DFT results

OH-terminated 4H-SiC(0001) (one OH per surface Si atom), C atom (in C8H26N4Zr; bonded to 3 H and N; one of 8 alike) of reacted Zr(NMe2)4 (turned into C8H26N4Zr (with H2 from the slab, on O)), adsorption density 1.02 nm⁻² | r²SCAN+rVV10 (remark: an idealized termination; other products may be lower) | bonded C–H distance: 1.09 Å | bonded C–N distance: 1.47 Å | vertical distance above the highest heavy atom of the adsorbate-free surface: 2.5 Å
[VOCl(OH)(H₂O)₃]⁺(aq) = [VO₂Cl(H₂O)₃](aq) + H⁺(aq) | LC-ωPBE-D3(BJ)/SMD//B3LYP-D4 with no outer waters and a literature proton hydration energy (remark: the same calculation in ωB97M-V/SMD missed its lab check; the method's mean absolute error on like measurements is 4.1 log units) | pKa (25 °C): -5.6
gaseous MoCl3(NEtMe)⁻, quartet, anion of: trichloro(ethylmethylamido)molybdenum | PBE0-D3(BJ)//ωB97X-D3(BJ) | ΔEel(quartet → doublet): 0.52 eV
α-cristobalite SiO₂(101) slab with single (Q3) silanols at a coverage of 4.9 nm⁻², surface O atom (bonded to H and Si, and to Al of the adsorbate; donating an H bond to O; level with the adsorbate-free surface's top heavy atom) beside the adsorbed product of the step O-AlMe(OiPr)* + O3 → O-Al(OiPr)(OOOMe)* (earlier: AlMe2(OiPr) monomer binds at O-H and loses Me as CH4), adsorption density 0.61 nm⁻² | HSE06 ΔSCF on r²SCAN+rVV10 geometries (remark: its lab check passed, but had no case like this; the product may have lower forms) | oxygen 1s ionisation energy referred to the adsorbate-free surface's vacuum level after calibration against a single measured line: 539.64 eV | O 1s core-level shift with respect to the substrate line: 1.68 eV
gaseous ZnEt(SMe), name: ethyl(methanethiolato)zinc | ωB97X-D3(BJ) | zinc–carbon distance (centre to ligand): 1.948 Å | internuclear separation R(Zn–S): 2.166 Å | ∠C–Zn–S: 180 deg
amorphous In-Zn oxide (In:Zn = 1:3), O atom (bonded to 3 In and 1 Zn; 3.44 Å from the defect) at an O vacancy holding one H (charge -1; as H on metal; the missing O was bonded to 3 In and 1 Zn; nearest metals In at 1.7 Å, Zn at 2.0 Å, Zn at 2.2 Å, Zn at 2.7 Å and Zn at 3.0 Å) | LAK on r²SCAN geometries (remark: such values missed their lab check; a learned potential made the glass; it may ionize in a larger cell; metals trap two of the electrons, and in HSE06 such forms are almost never as stable as charge +1) | nuclear quadrupole coupling constant C_Q of ¹⁷O: -1.79 MHz
amorphous 2:1:1 indium-gallium-zinc oxide, O atom (bonded to 2 In and 2 Ga; 3.56 Å from the defect) at interstitial H (charge +1; as a hydroxyl; nearest metals In at 2.6 Å, In at 2.8 Å, Ga at 2.8 Å, In at 2.9 Å and Ga at 3.1 Å) | LAK on r²SCAN geometries (remark: such values missed their lab check; a learned potential made the glass) | nuclear quadrupole coupling constant C_Q of ¹⁷O: -3.04 MHz
Hf(OEt)4 adsorbed on hydroxylated monoclinic ZrO2(-111), with 4.5 bridging OH per nm², coverage 0.56 per nm², intact | RPBE-D3//r²SCAN+rVV10 (remark: not checked against measurements; counts from the monomer, though the vapour can be largely dimers; a bond of the surface opens) | E_slab+ads − E_slab − E_ads,free: -3.38 eV
β-Si3N4 (space group P63/m), Mg on Si's site next to O on N's site, charge 0, spin 1/2, on the N site with 3 Si at a mean 1.74 Å, about C1 symmetry, nucleus: O with 2 Si at 1.68 to 1.70 Å and 1 Mg at 1.96 Å, part of the defect, 3.2 Å from the atom with the most spin | HSE06 hybrid DFT | ¹⁷O principal hyperfine coupling constant (smallest in magnitude): 1.10 MHz | intermediate-magnitude principal value of the ¹⁷O hyperfine tensor: 1.73 MHz | ¹⁷O principal hyperfine coupling constant (largest in magnitude): 1.88 MHz | core correction A1c to the ¹⁷O Fermi-contact hyperfine coupling: 0.05 MHz
Si(OMe)4 adsorbed on hydroxylated α-Al2O3(0001), with 15.3 bridging OH per nm², coverage 0.73 per nm², intact | r²SCAN+rVV10 | q_ads (Bader, net): 0.00 e | ΔE_vac on adsorption: -0.39 eV
a-InGaZnO₄ (low density, 5.24 g/cc), In atom (bonded to 5 O; 2.72 Å from the defect) at interstitial H (charge +1; as a hydroxyl; nearest metals In at 2.6 Å, In at 2.7 Å, Ga at 3.0 Å, Ga at 3.1 Å and Zn at 3.1 Å) | r2SCAN meta-GGA (remark: such values missed their lab check, which had only other elements; a learned potential made the glass) | quadrupole coupling constant C_Q of ¹¹⁵In: -290 MHz | asymmetry parameter η of the electric field gradient tensor: 0.74
non-crystalline Al₂O₃ on the (2̄01) plane of beta-phase Ga₂O₃, O atom (bonded to 3 Ga at 1.78 to 1.94 Å; 2.9 Å from the defect's centre; 1.3 Å into the β-Ga2O3 from the interface) at an O vacancy with added F (charge +1; 1.1 Å into the β-Ga2O3 from the interface) in a stack | HSE06 hybrid DFT (remark: one small model of the interface; the glass has partly ordered) | oxygen partial atomic charge (IAO scheme, ground state): -0.76 e
CH₂C(C)O/Mo(111) | r²SCAN+rVV10//rev-vdW-DF2 (remark: the same calculation in rev-vdW-DF2 missed its lab check) | E_form (ref. CH₄(g), H₂O(g), H₂(g)): 2.05 eV
fcc iridium, V_Ir-mediated Au_Ir diffusion, path: the lowest for long-range travel | r2SCAN meta-GGA | activation energy for migration: 2.75 eV
clean Si(001)-2×1 whose outermost atomic layer is As, reaction Bi (adatom) + As (top layer) → Bi (top layer) + As (adatom) (an adatom's exchange into the top layer), 2.36 nm² surface cell | HSE06-D3(BJ)//r²SCAN+rVV10 (remark: not checked against measurements; its electronic state is in doubt) | forward activation energy: 1.73 eV | reverse activation barrier Ea(rev): 1.06 eV
iridium–ligand bond scission Ir(CH₃NC(CH₃)NCH₂)* → Ir* + CH₃NC(CH₃)NCH₂* on Al/Ir-terminated IrAl(110) | optB88-vdW//rev-vdW-DF2 (remark: the same calculation in rev-vdW-DF2 missed its lab check; the barrier may be too low, as DFT didn't follow the whole path) | energy barrier for the surface reaction from the adsorbed initial state: 0.91 eV
TaCl₂ + F⁻ channel of DEA to gaseous TaFCl₂ | PBE0-D3(BJ)//ωB97X-D3(BJ) (remark: not checked against measurements; a ground state's spin is unsure) | 0 K thermochemical limit for the reaction: 3.02 eV
bare Cu(111), C atom (bonded to 2 H and 2 C; one of 2 alike) of intact adsorbed tricarbonyl(1,3-cyclohexadiene)ruthenium, coverage 1.14 per nm² | PBEsol ΔSCF on r²SCAN+rVV10 geometries (remark: its lab check passed, but had no case like this; at best metastable, as a reacted form is lower; the hole is probably overscreened in this small cell; a charge-transfer final state, so the main line may lie higher) | C 1s XPS peak position on a Fermi-referenced binding-energy scale calibrated with one measured line: 285.29 eV
Cd-doped monoclinic HfO₂ (P21/c) with Cd on 6.25% of cation sites and charge-compensating vacancies on 3.12% of O sites, 0 GPa, Hf₃₀Cd₂O₆₂ quasirandom supercell, single configuration | DFT (PBEsol) (remark: not checked against measurements) | mean optical dielectric constant: 4.89
10-cation-layer rutile (P42/mnm) TiO₂(100) slab in vacuum, bare surfaces | r²SCAN+rVV10 (remark: not checked against measurements; these methods wrongly put other TiO2 phases below rutile) | formation energy from the bulk rutile polymorph (P42/mnm): 197.5 meV per cation
a-HfO₂ (6.7 OH/nm²), reaction O-H* + Ru(dmbd)(CO)3 → O-Ru(CO)3(dmbd·H)* (Ru(dmbd)(CO)3 = tricarbonyl(2,3-dimethylbutadiene)ruthenium), 1.19 nm² supercell | ωB97M-V//r²SCAN+rVV10 (remark: not checked against measurements; one patch of a glass that a learned potential made) | reaction energy to the adsorbed products relative to the separated reactants (annealed surface): 0.00 eV
MoF₅_ads + H_ads → MoF₄_ads + HF_ads on the Si termination of hexagonal MoSi₂(101̄1) | harmonic transition-state theory on optB88-vdW//rev-vdW-DF2 (remark: the same calculation in rev-vdW-DF2 missed its lab check on barriers; the surface itself rearranges) | log10(kf/s⁻¹) at 200 °C, per site at unit coverages: -4.6 | log10(kf/s⁻¹) at 300 °C, per site at unit coverages: -1.4 | log10(kf/s⁻¹) at 400 °C, per site at unit coverages: 0.9 | log10 of the backward rate constant in site⁻¹ s⁻¹ at 300 °C and unit coverages: 5.3
the reaction Ru(Me-amd)2* → Ru(CH3NC(CH3)NCH2)(Me-amd)* + H* on Ru/Si-terminated CsCl-type RuSi(110), Me-amd: N,N'-dimethylacetamidinate | harmonic transition-state theory on rev-vdW-DF2 (remark: this method missed its lab check on barriers; the barrier may be far too high, as the path may not begin at the reactant's lowest pose) | log10 k_fwd (s⁻¹) at 200 °C: 0.9 | log10 k_fwd (s⁻¹) at 300 °C: 3.1 | log10 k_fwd (s⁻¹) at 400 °C: 4.7 | log10 of the backward rate constant in site⁻¹ s⁻¹ at 300 °C and unit coverages: 6.6
amorphous Si4O5N2, reaction Si-N + NH3 → Si-NH2 + H-N of one molecule with one Si-N bond, at one 1.71 Å bond picked as typical, with the attacked Si bonded to 4 N, and the leaving N to 3 Si at angles of 113° and 129° to the bond | r²SCAN+rVV10 (remark: a learned potential made the glass) | theoretical Eg(Γ) before the molecule arrives: 4.25 eV | theoretical zone-center band gap of the supercell with the intact molecule next to the reaction site: 4.07 eV